DFT results

Calculations on ordered AlP0.25As0.75 in Amm2 with GGA-PBE yield a conduction-band effective mass of 0.31 m₀. Calculations on SrPbTi2O6 in Pmm2 (strained +1.5% in shear between [001] and [100]) with r²SCAN (remark: doubtful) yield a conduction-band effective mass of 0.76 m₀. With GGA-PBEsol, we obtain for Ba2SrTi3O9 in Cmmm (-1.6% uniaxial strain along [100]) (remark: doubtful: the result may have an error that comes from the set-up or the analysis) a conduction-band effective mass of 0.55 m₀. Calculations on ordered Ga0.5Sc0.5N in Cm (with the lattice vectors of GaAlN2) with r²SCAN yield a conduction-band effective mass of 0.78 m₀. Calculations on LaBiAl2O6 in P42/mcm with GGA-PBEsol yield a conduction-band effective mass of 0.46 m₀. With rev-vdW-DF2, we obtain for MgPbO2 in P4/nmm a conduction-band effective mass of 0.40 m₀. With PBE+D3(BJ), we obtain for ordered TlAlS0.5Se1.5 in P3m1 a conduction-band effective mass of 0.10 m₀. With GGA-PBE, we obtain for La3TaO7 in Cmmm ((001) plane strained biaxially by +1%) (remark: doubtful) a conduction-band effective mass of 0.86 m₀. Calculations on ordered Hf0.5Zr0.5GeO4 in Pmm2 with GGA-PBEsol yield a conduction-band effective mass of 0.44 m₀. With r²SCAN, we obtain for Sr2H3I in P-3m1 (+1% uniaxial strain along [1-100]) (remark: doubtful) a conduction-band effective mass of 0.56 m₀. Calculations on WMoS2Se2 in P3m1 (at 1.5 GPa) with WC yield a conduction-band effective mass of 0.50 m₀. Experiment gives unstrained WO3 (P21/c) an electron mass of 0.9 m_e (298 K, approximate value). Calculations on alpha-WO3 in P4/nmm (strained +4.5% in shear between [001] and [110]) with WC (remark: doubtful) yield a conduction-band effective mass of 0.24 m₀. With GGA-PBEsol, we obtain for HfGe2Si3N8 in Pm ((100) plane strained biaxially by -0.8%) a conduction-band effective mass of 0.42 m₀. With GGA-PBE, we obtain for ScAlIn2O6 in R3 (-4.5% uniaxial strain along [0001]) a conduction-band effective mass of 0.32 m₀. With GGA-PBEsol, we obtain for Hg6Si2O7 in C2/m (-0.5% uniaxial strain along [010]) a conduction-band effective mass of 0.44 m₀. Calculations on Mg2TiSnO6 in R3 with GGA-PBEsol yield a conduction-band effective mass of 0.79 m₀. With LDA, we obtain for ScAl3B2N6 in Cm a conduction-band effective mass of 1.99 m₀. With optB88-vdW, we obtain for ordered In0.5Ga0.5S0.25Se0.75 in P3m1 a conduction-band effective mass of 0.07 m₀. With r²SCAN, we obtain for Ba2CaHf3O9 in Cmmm a conduction-band effective mass of 0.49 m₀. Calculations on ordered AlIn0.5Ga0.5O3 in R3 (-0.8% [11-20] uniaxial strain) with GGA-PBEsol yield a conduction-band effective mass of 0.31 m₀. Calculations on ordered MgHf0.5Ti0.5O3 in Fm-3m with GGA-PBE yield a conduction-band effective mass of 0.28 m₀. Calculations on AlBN2 in P-4m2 (+2% biaxial strain in the (110) plane, other dimensions held) with RPBE+D3 yield a conduction-band effective mass of 0.42 m₀. With r2SCAN+rVV10, we obtain for ordered Hf0.75Zr0.25S2 in P-3m1 (with the lattice vectors of Hf3TiS8) a conduction-band effective mass of 0.62 m₀. Calculations on ZrGeSi2O8 in C2/m ((001) plane strained biaxially by +2.4%) with GGA-PBEsol (remark: doubtful) yield a conduction-band effective mass of 0.93 m₀.